Computed values

Calculations on tetragonal NbRh₂Pt [P4/mmm] with PET-MAD-S 1.6 (machine-learned potential) yield a K0 of 244 GPa.

Calculations on monoclinic Zn₂GeSeS₃ [Cm] with PBEsol yield a K0 of 43 GPa.

Calculations on TaMoRuPt [Ama2] with SevenNet-0 (machine-learned potential) (remark: doubtful: the cell is unstable against strain in DFT) yield a K0 of 254 GPa.

Calculations on orthorhombic Hf₂WN [Immm] with PBEsol yield a K0 of 198 GPa.

With r2SCAN, we obtain for CoMoN2 [P63mc] (remark: doubtful) a K0 of 257 GPa.

Calculations on trigonal Au₃Ga₃S₃Te₂Se [P31m] with rVV10 yield a K0 of 34 GPa.

Calculations on HfTaNbC3 [P-3m1] with PET-OMat-S (machine-learned potential) yield a K0 of 275 GPa.

With HSE06, we obtain for tetragonal CdYSn₂ [P4/mmm] a K0 of 62 GPa.

Calculations on monoclinic Ba₂PbSnSe₃S [Pm] with HSE06 yield a K0 of 31 GPa.

Calculations on monoclinic CuBS₂ [P2₁] with PBEsol yield a K0 of 73 GPa.

Calculations on orthorhombic ZrPd₂ [Fddd] with PBEsol yield a K0 of 179 GPa.

With PBEsol, we obtain for Rb2CsNbO4 [I-42m] a K0 of 28 GPa.

With PBEsol, we obtain for BaCa3Te4 [P4/mmm] a K0 of 37 GPa.

With HSE12s, we obtain for cubic MgRhAgGa [F4̄3m] a K0 of 122 GPa.

With PBEsol, we obtain for delafossite AgAlO2 [R-3m] (at 6 GPa) a K0 of 198 GPa.

With PET-OMat-S (machine-learned potential), we obtain for tetragonal RhNi₂Al₃ [P4/mmm] a K0 of 168 GPa.

With PET-OMAD-S (machine-learned potential), we obtain for tetragonal Cu₂CdSiS₄ [I4̄2m] a K0 of 82 GPa.

Calculations on monoclinic In₂AlGa₂P₄As [Cm] with PBEsol yield a K0 of 74 GPa.

Calculations on orthorhombic TaNbAsP [Imm2] with PET-OMat-S (machine-learned potential) yield a K0 of 181 GPa.

Calculations on Zr2Ru [I4/mmm] with PET-OMAD-S (machine-learned potential) yield a K0 of 131 GPa.

Calculations on orthorhombic HfVB₄ [Pmmm] (1/1 superlattice) with PET-OMat-S (machine-learned potential) yield a K0 of 258 GPa.

Calculations on monoclinic Rh₄AlGaSi₄ [C2/m] with PBEsol yield a K0 of 184 GPa.

Calculations on BeCN2 [I-4m2] with PBEsol yield a K0 of 124 GPa.

Calculations on cubic IrPdSi [F4̄3m] with LDA yield a K0 of 244 GPa.

Calculations on trigonal Sc₂Zr₃N₄ [P3̄m1] with PET-OMAD-S (machine-learned potential) (remark: doubtful: the cell is unstable against strain in DFT) yield a K0 of 184 GPa.

Calculations on orthorhombic MgCd₃S₃Te [Pmn2₁] with PBEsol yield a K0 of 54 GPa.

With PBEsol, we obtain for rhombohedral BaCaPBr [R3m] a K0 of 33 GPa.

With PBEsol, we obtain for TiTaN2 [P-3m1] a K0 of 312 GPa.

Calculations on tetragonal MgLi₂SiTe₄ [I4̄2m] with optB88-vdW yield a K0 of 26 GPa.

Calculations on rhombohedral Ti₂V₃Ni [R3̄m] with PBEsol yield a K0 of 175 GPa.

Calculations on monoclinic GdGa₃O₆ [C2/m] with r2SCAN yield a K0 of 137 GPa.

With PBEsol, we obtain for tetragonal Li₂BaSiO₄ [I4̄2m] a K0 of 90 GPa.